Simulation summary

| Formula | Symmetry | Method | Strain at the best match to Ni(001) that keeps its symmetry [%] | Smallest cell that fits Ni(001) within 2% [Å²] | Strain at the best simple match to Ni(001) that keeps its symmetry [%] | Strain at the best simple match to Ni(001) [%] |
|---|---|---|---|---|---|---|
| CrMn6O7 | I-4m2, tetragonal | DFT (r2SCAN) | 4.2 | 54 | 4.2 | 4.2 |
| Be2CoS3 | I-4m2 | DFT (r2SCAN) | 0.7 | 12 | 0.7 | 0.7 |